Calculated properties

Compound & Space group & Case & Method & Remark & E_em^vert (e⁻ capture, initial q = -2) [eV] & E_abs for electron photoemission to the conduction band from q = -3 (vertical) [eV] & E_em for hole capture at q = -3 (vertical, if radiative) [eV] & Optical ionization energy (vertical) for hole detrapping from charge -2 [eV] \\
\hline
α-quartz SiO2 & P3221 & Ag on Si's site, net spin 1 μB at charge -2 and 0 μB at charge -3, in a metastable form at charge -2 & DD-r2SCAN & an unsure charge correction; such values missed their lab check & 1.34 & 4.68 & 5.90 & 9.24 \\